First-principles data

When Li2TlPb in Fm-3m (on the lattice of Li2CdPb) is calculated with GGA-PBE, the shear modulus (Hill average) is 16.81 GPa, the Young's modulus (Hill average) is 44.74 GPa, the elastic constant C11 is 57.80 GPa, the elastic constant C12 is 37.15 GPa, the elastic constant C44 is 23.31 GPa and the Poisson's ratio (Hill average) is 0.331.
When Pb2GeSn in P3m1 is calculated with SevenNet-l3i5 (machine-learned potential), the shear modulus (Hill average) is 5.42 GPa, the Young's modulus (Hill average) is 15.58 GPa, the elastic constant C11 is 46.63 GPa, the elastic constant C12 is 34.35 GPa, the elastic constant C13 is 40.34 GPa and the elastic constant C33 is 73.04 GPa.
Experimentally, Si (Fd-3m) has a shear modulus of 68.9 GPa, a Young's modulus of 161 GPa (polycrystal), a Poisson's ratio of 0.22 (polycrystal, polysilicon) and a Vickers hardness of 1100 kgf/mm², or 10.79 GPa. We ran GFN1-xTB (tight binding) on open-framework Si (Si24) in Cmcm, #63 and found that its shear modulus (Hill average) is 33.36 GPa, its Young's modulus (Hill average) is 86.64 GPa, its energy relative to the diamond structure is 126.6 meV/atom, its Poisson's ratio (Hill average) is 0.299 and its Vickers hardness (empirical estimate) is 5.037 GPa.
When MgZnSe₂ in P3m1, #156 is calculated with SevenNet-l3i5 (machine-learned potential), the shear modulus (Hill average) is 17.47 GPa, the Young's modulus (Hill average) is 46.79 GPa, the elastic constant C11 is 71.63 GPa, the elastic constant C12 is 38.32 GPa, the elastic constant C13 is 31.99 GPa and the elastic constant C33 is 90.28 GPa.